LAK on r2SCAN geometries gives an H atom (of a hydroxyl; nearest O at 0.971 and 2.17 Å; its O has Zn at 2.01 Å (which has 4 O), In at 2.21 Å (5 O), Zn at 2.23 Å (4 O)) at interstitial H (charge +1; as a hydroxyl; nearest metals Zn at 2.4 Å, In at 2.5 Å, Zn at 2.6 Å, Ga at 2.8 Å and Zn at 3.5 Å) in amorphous In-Ga-Zn oxide (In:Ga:Zn = 1:3:2) (remark: such values missed their lab check, which had only other elements; a learned potential made the glass) an electric quadrupole coupling constant C_Q of the ²H nucleus of 0.283 MHz and an electric-field-gradient (EFG) asymmetry η of 0.00. LAK on r2SCAN geometries gives an H atom (neighbours In at 1.76 Å (which has 4 O), In at 2.23 Å (5 O); nearest O at 2.57 and 2.59 Å) at interstitial H (charge -1; as H on metal; nearest metals In at 1.8 Å, In at 2.2 Å, Ga at 3.0 Å, Zn at 3.6 Å and In at 3.7 Å) in amorphous In-Ga-Zn oxide (In:Ga:Zn = 3:2:1) (remark: such values missed their lab check, which had only other elements; a learned potential made the glass; usually not the lowest form at this charge; includes a lasting rearrangement of the glass) an electric quadrupole coupling constant C_Q of the ²H nucleus of 0.071 MHz and an electric-field-gradient (EFG) asymmetry η of 0.09. r²SCAN gives an H atom (of a hydroxyl; nearest O at 0.990 and 1.84 Å; its O has Zn at 2.02 Å (which has 4 O), In at 2.19 Å (6 O), In at 2.35 Å (6 O)) at interstitial H (charge +1; as a hydroxyl; nearest metals Zn at 2.3 Å, In at 2.6 Å, In at 2.6 Å, In at 2.6 Å and In at 3.0 Å) in In-Ga-Zn oxide (amorphous, 3:1:1 metal atomic ratio) (remark: such values missed their lab check, which had only other elements; a learned potential made the glass; the structure isn't a minimum in HSE06; includes a lasting rearrangement of the glass) an electric quadrupole coupling constant C_Q of the ²H nucleus of 0.223 MHz and an electric-field-gradient (EFG) asymmetry η of 0.08. LAK on r2SCAN geometries gives an H atom (neighbours Zn at 1.60 Å (which has 3 O), Zn at 1.73 Å (3 O), Zn at 2.19 Å (3 O); nearest O at 2.42 and 2.63 Å) at an O vacancy holding one H (charge -1; as H on metal; the missing O was bonded to 4 Zn; nearest metals Zn at 1.7 Å, Zn at 1.7 Å, Zn at 1.9 Å, Zn at 2.3 Å and Zn at 3.2 Å) in amorphous indium zinc oxide with an atomic In:Zn ratio of 1:2 (remark: such values missed their lab check, which had only other elements; a learned potential made the glass; it may ionize in a larger cell; metals trap two of the electrons, and in HSE06 such forms are almost never as stable as charge +1) an electric quadrupole coupling constant C_Q of the ²H nucleus of 0.058 MHz and an electric-field-gradient (EFG) asymmetry η of 0.76. r²SCAN predicts that an H atom (neighbours Ga at 1.53 Å (which has 3 O); nearest O at 2.49 and 2.75 Å) at an O vacancy holding one H (charge +1; as H on metal; the missing O was bonded to 3 Ga; nearest metals Ga at 1.7 Å, Ga at 2.7 Å, Ga at 2.8 Å, Ga at 3.1 Å and Ga at 3.4 Å) in amorphous Ga-Zn oxide (Ga:Zn = 5:1) (remark: such values missed their lab check, which had only other elements; a learned potential made the glass) has an electric quadrupole coupling constant C_Q of the ²H nucleus of 0.084 MHz and an electric-field-gradient (EFG) asymmetry η of 0.08. HSE06 on r2SCAN geometries predicts that an H atom (neighbours Ga at 1.63 Å (which has 5 O), Zn at 2.19 Å (4 O); nearest O at 2.50 and 2.51 Å) at interstitial H (charge -1; as H on metal; nearest metals Ga at 1.6 Å, Zn at 2.2 Å, Ga at 2.5 Å, Zn at 2.9 Å and Zn at 3.0 Å) in amorphous gallium zinc oxide with an atomic Ga:Zn ratio of 1:1 (remark: such values missed their lab check, which had only other elements; a learned potential made the glass; usually not the lowest form at this charge) has an electric quadrupole coupling constant C_Q of the ²H nucleus of 0.058 MHz and an electric-field-gradient (EFG) asymmetry η of 0.15. r²SCAN predicts that an H atom (neighbours Zn at 1.63 Å (which has 3 O), Zn at 1.85 Å (3 O); nearest O at 2.93 and 3.01 Å) at an O vacancy holding one H (charge +1; as H on metal; the missing O was bonded to 4 Zn; nearest metals Zn at 1.8 Å, Zn at 1.9 Å, Zn at 2.6 Å, Zn at 2.7 Å and Zn at 3.1 Å) in amorphous gallium zinc oxide with an atomic Ga:Zn ratio of 1:5 (remark: such values missed their lab check, which had only other elements; a learned potential made the glass) has an electric quadrupole coupling constant C_Q of the ²H nucleus of 0.058 MHz and an electric-field-gradient (EFG) asymmetry η of 0.30. HSE06 on r2SCAN geometries predicts that an H atom (of a hydroxyl; nearest O at 0.978 and 1.99 Å; its O has Zn at 1.96 Å (which has 4 O), Zn at 1.96 Å (4 O), Zn at 2.19 Å (5 O)) at interstitial H (charge +1; as a hydroxyl; nearest metals Zn at 2.4 Å, Zn at 2.5 Å, Zn at 2.5 Å, In at 2.6 Å and In at 3.0 Å) in In-Ga-Zn oxide (amorphous, 2:1:2 metal atomic ratio) (remark: such values missed their lab check, which had only other elements; a learned potential made the glass; includes a lasting rearrangement of the glass) has an electric quadrupole coupling constant C_Q of the ²H nucleus of 0.257 MHz and an electric-field-gradient (EFG) asymmetry η of 0.07. HSE06 on r2SCAN geometries predicts that an H atom (of a hydroxyl; nearest O at 0.976 and 2.17 Å; its O has Ga at 1.88 Å (which has 4 O), Ga at 1.94 Å (5 O)) at interstitial H (charge +1; as a hydroxyl; nearest metals Ga at 2.4 Å, Ga at 2.5 Å, Ga at 3.0 Å, Ga at 3.1 Å and Ga at 3.2 Å) in amorphous Ga2O3 (remark: such values missed their lab check, which had only other elements; a learned potential made the glass) has an electric quadrupole coupling constant C_Q of the ²H nucleus of 0.264 MHz and an electric-field-gradient (EFG) asymmetry η of 0.09. r²SCAN predicts that an H atom (neighbours Zn at 1.60 Å (which has 3 O), In at 2.02 Å (4 O), Zn at 2.09 Å (4 O); nearest O at 2.44 and 2.44 Å) at an O vacancy with one H 2.3 Å away (charge -1; as H on metal; the missing O was bonded to 1 In and 3 Zn; the metals nearest to the vacant site are In at 1.5 Å, Zn at 1.7 Å, Zn at 1.9 Å, Zn at 2.4 Å and Zn at 3.4 Å) in amorphous In-Zn oxide (In:Zn = 1:1) (remark: such values missed their lab check, which had only other elements; a learned potential made the glass; it may ionize in a larger cell; metals trap two of the electrons, and in HSE06 such forms are almost never as stable as charge +1) has an electric quadrupole coupling constant C_Q of the ²H nucleus of 0.070 MHz and an electric-field-gradient (EFG) asymmetry η of 0.21. HSE06 on r2SCAN geometries gives an H atom (neighbours Ga at 1.63 Å (which has 4 O); nearest O at 2.54 and 2.67 Å) at an O vacancy holding one H (charge +1; as H on metal; the missing O was bonded to 1 In and 2 Ga; nearest metals Ga at 1.6 Å, In at 2.5 Å, Ga at 2.8 Å, Ga at 2.8 Å and In at 3.2 Å) in In-Ga-Zn oxide (amorphous, 2:3:1 metal atomic ratio) (remark: such values missed their lab check, which had only other elements; a learned potential made the glass; includes a lasting rearrangement of the glass) an electric quadrupole coupling constant C_Q of the ²H nucleus of 0.065 MHz and an electric-field-gradient (EFG) asymmetry η of 0.07. r²SCAN gives an H atom (of a hydroxyl; nearest O at 0.993 and 1.66 Å; its O has Ga at 1.88 Å (which has 5 O), Ga at 1.95 Å (4 O); H at 2.00 Å) at an O vacancy with two H 4.0 and 5.8 Å away (charge +2; as one H on metal and a hydroxyl; the missing O was bonded to 3 Ga; the metals nearest to the vacant site are Ga at 2.1 Å, Ga at 2.2 Å, Ga at 2.6 Å, Ga at 2.8 Å and Ga at 3.0 Å) in amorphous indium gallium oxide with an atomic In:Ga ratio of 1:5 (remark: such values missed their lab check, which had only other elements; a learned potential made the glass; includes a lasting rearrangement of the glass) an electric quadrupole coupling constant C_Q of the ²H nucleus of 0.201 MHz and an electric-field-gradient (EFG) asymmetry η of 0.02. HSE06 on r2SCAN geometries predicts that an H atom (neighbours Zn at 1.67 Å (which has 4 O), In at 1.86 Å (5 O); nearest O at 2.49 and 2.67 Å) at interstitial H (charge -1; as H on metal; nearest metals Zn at 1.7 Å, In at 1.9 Å, In at 2.7 Å, In at 3.1 Å and In at 3.2 Å) in amorphous In-Zn oxide (In:Zn = 2:1) (remark: such values missed their lab check, which had only other elements; a learned potential made the glass; usually not the lowest form at this charge) has an electric quadrupole coupling constant C_Q of the ²H nucleus of 0.068 MHz and an electric-field-gradient (EFG) asymmetry η of 0.30. HSE06 on r2SCAN geometries gives an H atom (of a hydroxyl; nearest O at 1.005 and 1.72 Å; its O has Ga at 1.94 Å (which has 4 O), Zn at 2.04 Å (4 O), Zn at 2.18 Å (2 O)) at interstitial H (charge -1; as a hydroxyl; nearest metals Ga at 2.5 Å, Zn at 2.6 Å, Zn at 2.7 Å, Zn at 2.8 Å and Ga at 2.8 Å) in amorphous Ga-Zn oxide (Ga:Zn = 1:2) (remark: such values missed their lab check, which had only other elements; a learned potential made the glass; metals trap two of the electrons, and in HSE06 such forms are almost never as stable as charge +1) an electric quadrupole coupling constant C_Q of the ²H nucleus of 0.185 MHz and an electric-field-gradient (EFG) asymmetry η of 0.04. r²SCAN gives an H atom (neighbours Zn at 1.64 Å (which has 3 O), Ga at 1.86 Å (4 O); nearest O at 2.41 and 2.54 Å) at interstitial H (charge -1; as H on metal; nearest metals Zn at 1.6 Å, Ga at 1.9 Å, Ga at 3.0 Å, Ga at 3.1 Å and Ga at 3.2 Å) in In-Ga-Zn oxide (amorphous, 1:2:1 metal atomic ratio) (remark: such values missed their lab check, which had only other elements; a learned potential made the glass; usually not the lowest form at this charge) an electric quadrupole coupling constant C_Q of the ²H nucleus of 0.061 MHz and an electric-field-gradient (EFG) asymmetry η of 0.32. LAK on r2SCAN geometries gives an H atom (neighbours Ga at 1.79 Å (which has 3 O), In at 1.94 Å (5 O); nearest O at 2.59 and 2.61 Å) at an O vacancy holding one H (charge -1; as H on metal; the missing O was bonded to 2 Ga; nearest metals Ga at 1.4 Å, Ga at 1.7 Å, Ga at 2.6 Å, In at 2.9 Å and In at 3.5 Å) in amorphous indium gallium oxide with an atomic In:Ga ratio of 1:2 (remark: such values missed their lab check, which had only other elements; a learned potential made the glass; metals trap two of the electrons, and in HSE06 such forms are almost never as stable as charge +1) an electric quadrupole coupling constant C_Q of the ²H nucleus of 0.048 MHz and an electric-field-gradient (EFG) asymmetry η of 0.45. r²SCAN gives an H atom (neighbours Zn at 1.65 Å (which has 3 O), In at 2.08 Å (4 O); nearest O at 2.65 and 2.88 Å) at an O vacancy holding one H (charge -1; as H on metal; the missing O was bonded to 2 In and 1 Zn; nearest metals In at 1.5 Å, In at 1.8 Å, Zn at 2.1 Å, Ga at 3.3 Å and Zn at 3.5 Å) in low-density a-InGaZnO4 model with ρ = 5.24 g·cm⁻³ (remark: such values missed their lab check, which had only other elements; a learned potential made the glass; it may ionize in a larger cell; metals trap two of the electrons, and in HSE06 such forms are almost never as stable as charge +1) an electric quadrupole coupling constant C_Q of the ²H nucleus of 0.049 MHz and an electric-field-gradient (EFG) asymmetry η of 0.32. HSE06 on r2SCAN geometries predicts that an H atom (neighbours Ga at 1.61 Å (which has 3 O), Ga at 2.05 Å (4 O); nearest O at 2.51 and 2.55 Å) at an O vacancy holding two H (charge +2; as one H on metal and a hydroxyl; the missing O was bonded to 2 Ga and 1 Zn; nearest metals Ga at 1.8 Å, Ga at 1.9 Å, Zn at 2.6 Å, Ga at 2.9 Å and Ga at 3.7 Å) in In-Ga-Zn oxide (amorphous, 1:4:1 metal atomic ratio) (remark: such values missed their lab check, which had only other elements; a learned potential made the glass) has an electric quadrupole coupling constant C_Q of the ²H nucleus of 0.082 MHz and an electric-field-gradient (EFG) asymmetry η of 0.03. r²SCAN gives an H atom (of a hydroxyl; nearest O at 0.970 and 2.38 Å; its O has Ga at 2.00 Å (which has 5 O), In at 2.30 Å (6 O), In at 2.50 Å (5 O)) at interstitial H (charge -1; as a hydroxyl; nearest metals Ga at 2.4 Å, In at 2.7 Å, In at 2.8 Å, Ga at 2.8 Å and In at 3.0 Å) in amorphous indium gallium oxide with an atomic In:Ga ratio of 2:1 (remark: such values missed their lab check, which had only other elements; a learned potential made the glass; it may ionize in a larger cell; metals trap two of the electrons, and in HSE06 such forms are almost never as stable as charge +1) an electric quadrupole coupling constant C_Q of the ²H nucleus of 0.292 MHz and an electric-field-gradient (EFG) asymmetry η of 0.03. HSE06 on r2SCAN geometries predicts that an H atom (of a hydroxyl; nearest O at 0.981 and 2.07 Å; its O has Ga at 1.91 Å (which has 4 O), Zn at 2.00 Å (4 O), In at 2.47 Å (7 O)) at interstitial H (charge -1; as a hydroxyl; nearest metals Ga at 2.2 Å, Zn at 2.3 Å, In at 2.4 Å, In at 3.0 Å and In at 3.0 Å) in In-Ga-Zn oxide (amorphous, 2:1:1 metal atomic ratio) (remark: such values missed their lab check, which had only other elements; a learned potential made the glass; it may ionize in a larger cell; metals trap two of the electrons, and in HSE06 such forms are almost never as stable as charge +1) has an electric quadrupole coupling constant C_Q of the ²H nucleus of 0.254 MHz and an electric-field-gradient (EFG) asymmetry η of 0.05. r²SCAN predicts that an H atom (neighbours Ga at 1.55 Å (which has 3 O); nearest O at 2.75 and 2.77 Å) at an O vacancy holding one H (charge -1; as H on metal; the missing O was bonded to 2 In and 1 Ga; nearest metals In at 1.6 Å, In at 2.1 Å, Ga at 2.4 Å, Zn at 3.6 Å and In at 3.9 Å) in In-Ga-Zn oxide (amorphous, 10:1:1 metal atomic ratio) (remark: such values missed their lab check, which had only other elements; a learned potential made the glass; it may ionize in a larger cell; metals trap two of the electrons, and in HSE06 such forms are almost never as stable as charge +1) has an electric quadrupole coupling constant C_Q of the ²H nucleus of 0.077 MHz and an electric-field-gradient (EFG) asymmetry η of 0.01. LAK on r2SCAN geometries gives an H atom (neighbours In at 1.84 Å (which has 5 O), In at 2.31 Å (6 O); nearest O at 2.32 and 2.36 Å) at interstitial H (charge -1; as H on metal; nearest metals In at 1.8 Å, In at 2.3 Å, Ga at 2.4 Å, Ga at 2.6 Å and Ga at 2.9 Å) in amorphous indium gallium oxide with an atomic In:Ga ratio of 3:1 (remark: such values missed their lab check, which had only other elements; a learned potential made the glass; it may ionize in a larger cell; usually not the lowest form at this charge) an electric quadrupole coupling constant C_Q of the ²H nucleus of 0.041 MHz and an electric-field-gradient (EFG) asymmetry η of 0.40. HSE06 on r2SCAN geometries gives an H atom (neighbours In at 1.89 Å (which has 4 O), In at 2.12 Å (5 O); nearest O at 2.73 and 2.84 Å) at an O vacancy holding one H (charge +1; as H on metal; the missing O was bonded to 3 In and 1 Zn; nearest metals In at 2.1 Å, In at 2.2 Å, In at 2.6 Å, Zn at 3.3 Å and In at 3.4 Å) in amorphous indium zinc oxide with an atomic In:Zn ratio of 5:1 (remark: such values missed their lab check, which had only other elements; a learned potential made the glass) an electric quadrupole coupling constant C_Q of the ²H nucleus of 0.033 MHz and an electric-field-gradient (EFG) asymmetry η of 0.70.